compound; case; functional; remark; axial ¹⁹³Ir hyperfine coupling b (A∥ = a + 2b) [MHz]
low quartz (silicon dioxide); iridium in an interstitial position, charge +1, spin 1, about C2 symmetry, nucleus: Ir with 2 O at 2.08 Å, part of the defect and with the most spin; PBEsol on HSE06 geometries; "transition-metal guests' couplings missed their lab check; the orbital term is left out, and may be large; the isotropic part lacks core polarization"; 4.13